First-principles data

Zr2SSeTe2 (Pm, #6) was studied in r2SCAN+D3(BJ), where its formation enthalpy equals -1.39 eV per atom.